Computed values

[PBEsol] NiAs-type MgSe in P63/mmc: formation energy from the elements = -1.26 eV/atom [experiment: MgSe (NaCl type (B1), Fm-3m): formation enthalpy = -272 kJ/mol (298 K)]
[PBE] RhCoAl2 in P4/mmm (remark: doubtful: it includes the strain energy of another functional's geometry): formation energy from the elements = -0.82 eV/atom
[LDA] Co8MoTaTi2 in P3m1 (remark: doubtful: it includes the strain energy of another functional's geometry): formation energy from the elements = -0.25 eV/atom
[MACE-MPA-0 (machine-learned potential)] hexagonal nickel monotelluride: formation energy from the elements = -0.20 eV/atom [experiment: formation enthalpy = -8.52 kcal/mol (NiAs type, 298 K)]